## a CuInP2S6-type monolayer of CuGaP2Se6, relaxed from a polar start, dipole pointing up
DFT (LDA) results
remark: the same calculation in r2SCAN+rVV10 missed its lab check; another form is lower than the polar one
out-of-plane displacement of the mobile cation from the layer midplane, positive upward: 1.222 angstrom

## reaction Sc(Me-amd)3* → Sc(CH3NC(CH3)NCH2)(Me-amd)2* + H* on Al/Sc-terminated Al3Sc(111) precovered with 10.3 Sc per nm², 2.03 nm² cell, Me-amd: N,N'-dimethylacetamidinate
optB88-vdW//rev-vdW-DF2 results
remark: the same calculation in rev-vdW-DF2 missed its lab check on clean surfaces' barriers; the barrier may be too high, as the path starts above the reactants' lowest state; the surface itself rearranges
ETS − E(gas-phase reactant): -6.63 eV

## 4H-carborundum, fluorine–vacancy defect pair (F_C–V_C), hexagonal and quasi-cubic C sites, net spin 1 μB at charge +2 and 0 μB at charge +1, metastable configuration at charge +2
HISS results
remark: it has rearranged away from the named sites; such barriers missed their lab check, and real ones can be far lower
non-radiative electron-capture barrier by Marcus theory, starting from charge state +2: 1.32 eV
Eb (Marcus), hole capture, q = +1: 0.03 eV

## amorphous SiO2 with 4.1 OH/nm², band of the O-H stretch of OH bonded to Si (2 modes per cell) at the reacting site before the step O-H* + SiMe3(OEt) → O-SiMe2(OEt)* + CH4, cell area 1.5 nm²
DFT (PBEsol) results
remark: such values missed their lab check in r2SCAN+rVV10; one small patch, and a learned potential made the glass
intensity-weighted band center in the harmonic approximation: 3743 cm⁻¹

## gas-phase dissociative electron attachment e⁻ + NbCl4(OtBu) → NbCl4 + OtBu⁻
r²SCAN-D4//ωB97X-D3(BJ) results
remark: not checked against measurements
thermochemical threshold Eth(0 K): 1.76 eV

## Si diffusion along the Σ3 (111)[1-10] symmetric tilt grain boundary in fcc Cu
DFT (r2SCAN) results
remark: this method missed its lab check
diffusion barrier of the Si_CuV_Cu pair along [1-10]: 0.75 eV
diffusion barrier of the Si_CuV_Cu pair along [11-2]: 0.75 eV

## otherwise H-passivated (110) surface of Si, band of the Si-H stretch of SiH bonded to three Si (one mode per cell) beside the reacting site before the step SiH3CH3(g) → SiH2CH3* + H* (at two bonded surface atoms (bare Si and bare Si)), cell area 1.3 nm²
r²SCAN+rVV10 results
d_avg of the bonds involved in the stretching mode: 1.493 angstrom
bond-parallel Cartesian force constant k∥ between the two bonded atoms: 16.0 eV/Å²

## hydroxylated (010) surface of β-Ga2O3 with OH densities of 5.8 nm⁻² (terminal) and 5.8 nm⁻² (bridging), Cl atom (in Cl3Ti; bonded to Ti; one of 2 alike) of the adsorbed product of the step O-H* + TiCl4 → O-TiCl3* + HCl, adsorbed at an areal density of 0.73/nm²
r²SCAN ΔSCF on r²SCAN+rVV10 geometries results
remark: not checked against measurements; the product may have lower forms
EB(Cl 2p3/2) − EB(Cl 2p3/2, Cl bonded to Ti in TiCl4 gas): -2.47 eV
Cl 2p3/2 binding-energy shift excluding final-state relaxation, relative to Cl bound to Ti in gaseous TiCl4: -1.39 eV
core-hole screening part of the Cl 2p3/2 CLS relative to Cl bonded to Ti in an isolated TiCl4 molecule: -1.08 eV